* Cu2ZnSnS4 (Pmn21): r2SCAN Frohlich binding (hole) 15 meV, Frohlich binding (electron) 6 meV
* tetragonal ordered Mg0.25Hg0.5Cd0.25S (I-42m, #121): r2SCAN band edge's slope at 300 K (valence edge at a fixed lattice) 0.13 meV/K, band edge's zero point shift (valence edge at a fixed lattice) 52 meV, band edge's shift at 300 K (valence edge at a fixed lattice) 74 meV